Simulation summary

Formula & Symmetry & System & Functional & Formation energy [eV] \\
\hline
Co$_2$IrSc$_4$ & #166 & Ir$_{\mathrm{Sc}}^{×}$ (11-fold site), relative to the pure elements, supercell of 28 atoms & DFT-PBEsol & 0.21 \\